| Compound | System | Method | Remark | Result |
|---|---|---|---|---|
| gas-phase reaction Ir(iPr-amd)(chd) + NH3 → Ir(NH2)(chd) + HiPr-amd | chd: 1,3-cyclohexadiene, iPr-amd: N,N'-diisopropylacetamidinato | ωB97M-V | - | absolute value of the TS imaginary frequency 633 cm⁻¹; breaking N-H bond length in the transition state 1.485 Å; breaking Ir-N bond length in the transition state 2.290 Å; length of the incipient N-H bond at the first-order saddle point 1.149 Å; length of the incipient Ir-N bond at the first-order saddle point 2.132 Å |
| gas-phase reaction Sn(iPr)(NMe2)3 + H2O → Sn(iPr)(NMe2)2(OH) + HNMe2 | - | PBE0-D3(BJ) | - | absolute value of the TS imaginary frequency 912 cm⁻¹; breaking O-H bond length in the transition state 1.237 Å; breaking Sn-N bond length in the transition state 2.184 Å; length of the incipient N-H bond at the first-order saddle point 1.249 Å; length of the incipient Sn-O bond at the first-order saddle point 2.396 Å |
| gas-phase reaction B(OiPr)3 → B(OH)(OiPr)2 + propene | - | PBE0-D3(BJ) | - | absolute value of the TS imaginary frequency 1544 cm⁻¹; breaking C-H bond length in the transition state 1.291 Å; breaking O-C bond length in the transition state 2.088 Å; length of the incipient O-H bond at the first-order saddle point 1.365 Å |
| the gas-phase reaction ZrCp2(NMe2)2 → ZrCp2H(NMe2) + MeN=CH2 | - | PBE0-D3(BJ) | - | absolute value of the TS imaginary frequency 142 cm⁻¹; breaking C-H bond length in the transition state 1.914 Å; breaking Zr-N bond length in the transition state 2.938 Å; length of the incipient Zr-H bond at the first-order saddle point 1.864 Å |
| gas-phase reaction BMe2(StBu) → BMe2(SH) + Me2C=CH2 | - | PBE0-D3(BJ) | - | absolute value of the TS imaginary frequency 684 cm⁻¹; breaking C-H bond length in the transition state 1.217 Å; breaking S-C bond length in the transition state 2.859 Å; length of the incipient S-H bond at the first-order saddle point 1.884 Å |
| gas-phase reaction Ge(OMe)2 → GeH(OMe) + HCHO | - | PBE0-D3(BJ) | - | absolute value of the TS imaginary frequency 166 cm⁻¹; breaking C-H bond length in the transition state 2.439 Å; breaking Ge-O bond length in the transition state 2.301 Å; length of the incipient Ge-H bond at the first-order saddle point 1.615 Å |
| gas-phase reaction CoCp2 + H2 → CoCpH + CpH | - | PBE0-D3(BJ) | a ground state's spin is unsure | absolute value of the TS imaginary frequency 1100 cm⁻¹; d‡(H···H), breaking bond 1.238 Å; breaking Co-C bond length in the transition state 2.543 Å; length of the incipient C-H bond at the first-order saddle point 1.387 Å; length of the incipient Co-H bond at the first-order saddle point 1.500 Å |
| gas-phase reaction GaCl2(OiPr) → GaCl2(OH) + propene | - | PBE0-D3(BJ) | - | absolute value of the TS imaginary frequency 1512 cm⁻¹; breaking C-H bond length in the transition state 1.295 Å; breaking O-C bond length in the transition state 2.066 Å; length of the incipient O-H bond at the first-order saddle point 1.350 Å |
| the gas-phase reaction SiF4 + H2S → SiF3(SH) + HF | - | PBE0-D3(BJ) | - | absolute value of the TS imaginary frequency 848 cm⁻¹; breaking S-H bond length in the transition state 1.555 Å; breaking Si-F bond length in the transition state 1.855 Å; length of the incipient F-H bond at the first-order saddle point 1.224 Å; length of the incipient Si-S bond at the first-order saddle point 2.299 Å |
| gas-phase reaction TiEt(OMe)3 → TiH(OMe)3 + C2H4 | - | PBE0-D3(BJ) | - | absolute value of the TS imaginary frequency 274 cm⁻¹; breaking C-H bond length in the transition state 1.806 Å; breaking Ti-C bond length in the transition state 2.447 Å; length of the incipient Ti-H bond at the first-order saddle point 1.731 Å |
| gas-phase reaction Pb(NEt2)2 → Pb(NHEt)(NEt2) + C2H4 | - | PBE0-D3(BJ) | - | absolute value of the TS imaginary frequency 1242 cm⁻¹; breaking C-H bond length in the transition state 1.648 Å; breaking N-C bond length in the transition state 1.516 Å; length of the incipient N-H bond at the first-order saddle point 1.179 Å |
| gas-phase reaction Ge(NEt2)4 + H2O → Ge(NEt2)3(OH) + HNEt2 | - | PBE0-D3(BJ) | - | absolute value of the TS imaginary frequency 387 cm⁻¹; breaking O-H bond length in the transition state 1.344 Å; breaking Ge-N bond length in the transition state 2.011 Å; length of the incipient N-H bond at the first-order saddle point 1.146 Å; length of the incipient Ge-O bond at the first-order saddle point 2.294 Å |
| gas-phase reaction Hf(OtBu)4 + H2S → Hf(OtBu)3(SH) + tBuOH | - | PBE0-D3(BJ) | - | absolute value of the TS imaginary frequency 786 cm⁻¹; breaking S-H bond length in the transition state 1.562 Å; breaking Hf-O bond length in the transition state 2.076 Å; length of the incipient O-H bond at the first-order saddle point 1.289 Å; length of the incipient Hf-S bond at the first-order saddle point 2.926 Å |
| gas-phase reaction SiH3(NEt2) → SiH3(NHEt) + C2H4 | - | PBE0-D3(BJ) | - | absolute value of the TS imaginary frequency 966 cm⁻¹; breaking C-H bond length in the transition state 1.751 Å; breaking N-C bond length in the transition state 1.601 Å; length of the incipient N-H bond at the first-order saddle point 1.130 Å |
| gas-phase reaction Sn(NEt2)4 + HF → SnF(NEt2)3 + HNEt2 | - | PBE0-D3(BJ) | - | absolute value of the TS imaginary frequency 216 cm⁻¹; breaking F-H bond length in the transition state 1.158 Å; breaking Sn-N bond length in the transition state 2.157 Å; length of the incipient N-H bond at the first-order saddle point 1.244 Å; length of the incipient Sn-F bond at the first-order saddle point 2.741 Å |
| gas-phase reaction MoCp(allyl)(CO)2 + NH3 → MoCp(NH2)(CO)2 + propene | - | PBE0-D3(BJ) | - | absolute value of the TS imaginary frequency 865 cm⁻¹; breaking N-H bond length in the transition state 1.447 Å; breaking Mo-C bond length in the transition state 3.684 Å; length of the incipient C-H bond at the first-order saddle point 1.260 Å; length of the incipient Mo-N bond at the first-order saddle point 2.149 Å |